Computed values

γ-MoC, (11-20)-oriented surface, thickness t = 5.8 Å by PBEsol => surface energy 3.74 J/m²
2H-InAs, (10-10)-oriented surface, thickness t = 11.2 Å by PET-MAD-S 1.6 (machine-learned potential) => surface energy 0.50 J/m² [measured: InAs (F-43m): surface energy 0.43 J/m² (single crystal, (110) face, indentation)]